| formula | theory | result |
|---|---|---|
| Zr2Ni/6H-SiC(0001) contact | DFT (r2SCAN) | interfacial energy γ 0.50 J/m2 |
| orthorhombic P(010) grown on rhombohedral RbErO2(0001) | r2SCAN+rVV10 | work of separation 0.31 J/m2; shortest distance across the interface 3.58 Å; interfacial dipole 2.78 eV |